Simulation summary

According to G0W0@r2SCAN, with the vacuum from r2SCAN, the (100) face of orthorhombic CdSiN2 in Pna2_1, no. 33 has an electron affinity χ of the lowest-energy surface from G_0W_0 of 3.44 eV and an ionisation potential of the most stable crystal face from one-shot GW of 6.46 eV.
At the G0W0@r2SCAN, with the vacuum from r2SCAN level, the (100) face of CaMgGeO4 olivine shows an electron affinity χ of the lowest-energy surface from G_0W_0 of -0.86 eV and an ionisation potential of the most stable crystal face from one-shot GW of 5.92 eV.
According to G0W0@r2SCAN, with the vacuum from r2SCAN, the (001) face of tetragonal Zr3GeO8 in I-42m, no. 121 has an electron affinity χ of the lowest-energy surface from G_0W_0 of 2.87 eV and an ionisation potential of the most stable crystal face from one-shot GW of 9.02 eV.
At the G0W0@r2SCAN, with the vacuum from r2SCAN level, the (211) surface of La2Zr2O7 in Fd-3m shows an electron affinity χ of the lowest-energy surface from G_0W_0 of 0.71 eV and an ionisation potential of the most stable crystal face from one-shot GW of 6.73 eV.
At the G0W0@r2SCAN, with the vacuum from r2SCAN level, the (10-1) face of monoclinic Mg5CdO6 in C2/m, no. 12 shows an electron affinity χ of the lowest-energy surface from G_0W_0 of 0.79 eV and an ionisation potential of the most stable crystal face from one-shot GW of 6.46 eV.
At the G0W0@r2SCAN, with the vacuum from r2SCAN level, the (110) face of cubic LaAlO3 in Pm-3m, no. 221 (remark: about 1.4 eV less on a face of like energy; the crystal distorts in a learned potential) shows an electron affinity χ of the lowest-energy surface from G_0W_0 of 2.45 eV and an ionisation potential of the most stable crystal face from one-shot GW of 7.77 eV.
According to G0W0@r2SCAN, with the vacuum from r2SCAN, the (010) face of orthorhombic MgGeN2 has an electron affinity χ of the lowest-energy surface from G_0W_0 of 2.42 eV.
According to band alignment in G0W0 (on r2SCAN's bands), the (001) face of scheelite-type BaWO4 in I4_1/a, no. 88 has an electron affinity χ of the lowest-energy surface from G_0W_0 of 1.30 eV.
At the G0W0@r2SCAN, with the vacuum from r2SCAN level, the (11-20) surface of BaGeSi3O9 in P-6c2 shows an electron affinity χ of the lowest-energy surface from G_0W_0 of 3.01 eV and an ionisation potential of the most stable crystal face from one-shot GW of 10.36 eV.
According to G0W0@r2SCAN, with the vacuum from r2SCAN, the (110) surface of YAlN2 in Pmc21 has an electron affinity χ of the lowest-energy surface from G_0W_0 of 1.28 eV and an ionisation potential of the most stable crystal face from one-shot GW of 4.15 eV.
At the band alignment in G0W0 (on r2SCAN's bands) level, the (11-20) surface of LiNbO3-type ZnSnO3 in R3c shows an electron affinity χ of the lowest-energy surface from G_0W_0 of 5.50 eV.
According to G0W0@r2SCAN, with the vacuum from r2SCAN, the (0001) face of trigonal BaCa2MgSi2O8 in P-3, no. 147 (remark: about 1.7 eV less on a face of like energy) has an electron affinity χ of the lowest-energy surface from G_0W_0 of -0.32 eV and an ionisation potential of the most stable crystal face from one-shot GW of 7.80 eV.
At the G0W0@r2SCAN, with the vacuum from r2SCAN level, the (110) face of monoclinic InGa2AlO6 in C2/c, no. 15 (remark: about 0.4 eV more on a face of like energy) shows an electron affinity χ of the lowest-energy surface from G_0W_0 of 3.97 eV and an ionisation potential of the most stable crystal face from one-shot GW of 8.58 eV.
At the G0W0@r2SCAN, with the vacuum from r2SCAN level, the (110) face of orthorhombic Y3GaO6 in Cmc2_1, no. 36 shows an electron affinity χ of the lowest-energy surface from G_0W_0 of 0.84 eV and an ionisation potential of the most stable crystal face from one-shot GW of 6.87 eV.
At the G0W0@r2SCAN, with the vacuum from r2SCAN level, the (100) face of tilasite (CaMg(AsO4)F) shows an electron affinity χ of the lowest-energy surface from G_0W_0 of 1.89 eV and an ionisation potential of the most stable crystal face from one-shot GW of 9.67 eV.
At the G0W0@r2SCAN, with the vacuum from r2SCAN level, the (21-34) surface of In3AlO6 in R-3 shows an electron affinity χ of the lowest-energy surface from G_0W_0 of 3.79 eV and an ionisation potential of the most stable crystal face from one-shot GW of 7.60 eV.
At the G0W0@r2SCAN, with the vacuum from r2SCAN level, the (21-31) face of phenakite-type Be2GeO4 (remark: about 0.9 eV less on a face of like energy) shows an electron affinity χ of the lowest-energy surface from G_0W_0 of 2.49 eV and an ionisation potential of the most stable crystal face from one-shot GW of 10.07 eV.
At the G0W0@r2SCAN, with the vacuum from r2SCAN level, the (001) face of orthorhombic SrSiO3 in P2_12_12_1, no. 19 shows an electron affinity χ of the lowest-energy surface from G_0W_0 of 0.06 eV and an ionisation potential of the most stable crystal face from one-shot GW of 7.93 eV.
According to G0W0@r2SCAN, with the vacuum from r2SCAN, the (100) face of orthorhombic perovskite LaInO3 (remark: about 0.4 eV less on a face of like energy) has an electron affinity χ of the lowest-energy surface from G_0W_0 of 2.42 eV and an ionisation potential of the most stable crystal face from one-shot GW of 7.12 eV.
At the G0W0@r2SCAN, with the vacuum from r2SCAN level, the (100) face of malayaite (CaSnSiO5) shows an electron affinity χ of the lowest-energy surface from G_0W_0 of 2.43 eV and an ionisation potential of the most stable crystal face from one-shot GW of 8.78 eV.
At the G0W0@r2SCAN, with the vacuum from r2SCAN level, the (01-11) face of trigonal Ba3Sc2WO9 in P-3m1, no. 164 (remark: from the mean of two faces 2.1 eV apart; about 1.2 eV more on a face of like energy) shows an electron affinity χ of the lowest-energy surface from G_0W_0 of 1.55 eV and an ionisation potential of the most stable crystal face from one-shot GW of 5.93 eV.